DFT results

According to r²SCAN, the (100) surface plane of orthorhombic AgNbSe₃ [Cmcm] (thickness t = 6.9 Å) has an ionization potential of 5.6 eV. In experiments on AgCl (Fm-3m), the ionisation energy is 7.55 eV (UPS). At the MVS level, the (11-20) surface plane of rhombohedral AgCl [R3m] (thickness t = 10.4 Å) shows an ionization potential of 6.8 eV. At the HSE level, the (11-20) surface plane of trigonal MgZn₃Te₄ [P3m1] (thickness t = 10.8 Å) shows an ionization potential of 5.9 eV. At the r²SCAN level, the (100) surface plane of tetragonal PbB₂Se₄ [I422] (thickness t = 11.1 Å) shows an ionization potential of 5.7 eV. At the DFT-LDA level, an ultrathin sheet of monoclinic B₂NAs [C2] (thickness 1 layer) shows an ionization potential of 5.4 eV. At the DFT-LDA level, an ultrathin sheet of HfS₂ shows an ionization potential of 6.6 eV. At the HSE12 level, an ultrathin sheet of Ge₂STe (remark: doubtful) shows an ionization potential of 4.4 eV. According to WC, the (100) surface plane of orthorhombic Cs₃AgF₄ [Immm] (thickness t = 6.0 Å) has an ionization potential of 2.6 eV. At the r²SCAN level, the (010) surface of CuGeNO [Pmc21] (20.2 Å film) shows an ionization potential of 5.6 eV. According to r²SCAN, the (010) surface plane of orthorhombic BaZn₂Sb₂ [Pnma] (thickness t = 4.5 Å) has an ionization potential of 4.2 eV. At the r²SCAN level, the (010) surface plane of orthorhombic LaCrSe₃ [Pnma] (thickness t = 7.9 Å) shows an ionization potential of 4.8 eV. According to GGA-PBEsol, an ultrathin sheet of ZnPS₃ has an ionization potential of 6.4 eV. According to DFT-LDA, an ultrathin sheet of monoclinic PbMn₂I₆ [C2/m] (2 ML) has an ionization potential of 5.6 eV. According to r2SCAN+rVV10, the (11-20) surface plane of alpha-Ga₂O₃ (thickness t = 5.0 Å) has an ionization potential of 7.2 eV. At the GGA-PBEsol level, the (010) surface plane of orthorhombic CdZn₄Se₄Te [Imm2] (thickness t = 8.2 Å) shows an ionization potential of 5.0 eV. At the r²SCAN level, the (11-20) surface plane of trigonal K₃Cl₂I [P-3m1] (thickness t = 6.9 Å) shows an ionization potential of 5.4 eV.